Calculated properties

1. Sc5HfIn2 (Pbam): r2SCAN plasma frequency 2.50 eV, √⟨v_F²⟩ 2.82 ×10⁵ m/s, ρ0 × λ 24.6 ×10⁻¹⁶ Ω m², smallest principal plasma frequency 2.31 eV, maximum plasma frequency 2.68 eV, resistivity–mean free path product along the best axis 21.3 ×10⁻¹⁶ Ω m²
2. CaMg2MoN4 (Pmn21): r2SCAN average Bader volume of Ca 12.9 Å^3, average Bader volume of Mg 5.4 Å^3, average Bader volume of Mo 11.7 Å^3, average Bader volume of N 19.0 Å^3
3. BiGaNi₂Hf₂ (I-42d, no. 122): r2SCAN E above hull 0.0 meV per atom, E_coh 5.06 eV per atom, theoretical density 11.4 g cm⁻³, ΔEf with SOC -0.518 eV per atom
4. BeLiP (P4/nmm, no. 129): r2SCAN magnitude of the Be quadrupole coupling constant 0.061 MHz, frequency of the uppermost Be NQR line 0.031 MHz, P-site Vzz -0.141 ×10²¹ V/m², P-site field-gradient asymmetry parameter 0.00
5. C9H10ClNO5S (P-1): r²SCAN+rVV10 shifted to the HSE06 gap direct absorption edge (α = 1 μm⁻¹) 3.16 eV, theoretical excess of the optical onset over the energy gap 0.13 eV, direct absorption edge (α = 10 μm⁻¹) 3.74 eV, 589 nm absorption coefficient due to k-conserving transitions 0.00 per μm, photovoltaic efficiency limit of a 0.5 μm film from direct optical transitions 2.5 %
6. Co₂Li₃H₉ (P6₃/mmc, no. 194): r2SCAN mh* (ab plane) 20 m₀, c-axis hole mass mh,c 12 m₀
7. C9H12O8Zn (P-1): HSE06 theoretical direct band gap 3.64 eV, theoretical Eg (with SOC) 3.61 eV
8. Al₃Cr₄Sc₂C₃ (C2/c, no. 15): r2SCAN shortest Cr–C bond length 1.97 Å, shortest Sc–C bond length 2.28 Å, nearest-neighbour spacing d(Al–Al) 2.62 Å
9. Pt₃CaAs (I4mm, no. 107): r2SCAN R(450 nm) 55 %, R(550 nm) 51 %, R(633 nm) 54 %, R(650 nm) 55 %
10. TlRbCs₂O₃ (C2/m, no. 12): r²SCAN+rVV10 ΔEf -1.3 eV per atom
11. EuCs₃Sb₂O₆ (P-3m1, no. 164): r2SCAN 300 K effective density of valence-band states NV 3.5e+20 cm^-3, splitting between the top valence band and the next same-spin band 0.10 eV, splitting between the highest spin-up and highest spin-down valence states 0.09 eV
12. Fe₄GdB (P6/mmm, no. 191): r2SCAN B-site Vzz -0.64 ×10²¹ V/m², B-site field-gradient asymmetry parameter 0.00, magnitude of the B quadrupole coupling constant 0.629 MHz, frequency of the uppermost B NQR line 0.314 MHz
13. AgLaSrSe₃ (Pnma, no. 62): r²SCAN+rVV10 ⟨q_Bader⟩(Ag) 0.13 e, ⟨q_Bader⟩(Sr) 1.54 e, ⟨q_Bader⟩(La) 1.82 e, ⟨q_Bader⟩(Se) -1.16 e
14. ZnHgK₂F₆ (Fm-3m, no. 225): r2SCAN F 2p orbital occupancy per atom 5.8, occupied F 2p band center relative to the valence band maximum -2.98 eV
15. InRu₆La₁₂ (Im-3, no. 204): r2SCAN density of states at the Fermi level 0.95 per eV per atom
16. U₃ZnRb₂S₈ (R3m, no. 160): r²SCAN+rVV10 net magnetization 0.4 μB/atom